Computed values

Task: estimate the DFT-r2SCAN result for Gd3BiO6 in P-3m1, No. 164.
Answer: surface energy weighted by Wulff facet area fractions 0.55 J m-2, percentage area of the main crystallographic form in the equilibrium habit 59 %, flatness of the equilibrium crystal habit 2.8, elongation ratio of the Wulff shape 1 and ΔE_f (5 nm particle) -2.975 eV per atom

Q: What does DFT-HSE06 give for Ag8Mn7ThF48 in P-1, No. 2?
A: The calculated VBM–CBM gap is 2.54 eV.

Task: estimate the DFT-r2SCAN result for SrThPd6 in P4/mmm, No. 123.
Answer: volume per atom 18.5 Å³ per atom

Task: estimate the DFT-r2SCAN result for Li2Ba2CdTe3F2 in Imm2, No. 44.
Answer: mass per unit volume 5.07 g/cm^3 and cohesive energy per atom 3.83 eV per atom